[DFT (PBEsol)] YSc4GaN6 in Pmmm: lowest optical phonon at the zone centre (negative if imaginary) = -84.08 cm⁻¹